DFT results

compound; functional; remark; result
the reaction SiHI2* → SiHI* + I* on Si-terminated Mo3Si(110); rev-vdW-DF2; this method missed its lab check; energy barrier for the surface reaction from the adsorbed initial state 0.20 eV
loss of one H atom from adsorbed SiH2F2 to the W(110) surface, leaving SiHF2* and H*; RPBE//rev-vdW-DF2; it probably has a faster way to split; "energy barrier for the surface reaction from the adsorbed initial state 0.14 eV; Ea,app (from the gas-phase reactant) -1.55 eV"